Simulation summary

| Compound | Case | Functional | Remark | Result |
|---|---|---|---|---|
| free-standing (001) slab of monoclinic (P21/c) HfO2 with 8 cation layers | adsorbate density 2 H2O/26 Å² on each face | HSE06 on r2SCAN+rVV10 geometries | not checked against measurements; sensitive to the arrangement of H | magnitude of the difference between its faces' vacuum levels 0.00 eV; change in ionisation energy from the bare film (from the bulk band edge, mean of both faces) -1.47 eV |
| free-standing (001) slab of monoclinic (P21/c) ZrO2 with 8 cation layers | adsorbate density 2 H2O/27 Å² on each face | HSE06 on r2SCAN+rVV10 geometries | not checked against measurements; sensitive to the arrangement of H | magnitude of the difference between its faces' vacuum levels 0.01 eV; change in ionisation energy from the bare film (from the bulk band edge, mean of both faces) -1.22 eV |
| free-standing (011) slab of monoclinic (P21/c) Hf0.5Zr0.5O2 with 8 cation layers | Hf planes alternating with Zr planes, H2O coverage: 3 per 38 Å² cell on each face | r2SCAN on r2SCAN+rVV10 geometries | not checked against measurements; sensitive to the arrangement of H | magnitude of the difference between its faces' vacuum levels 0.05 eV |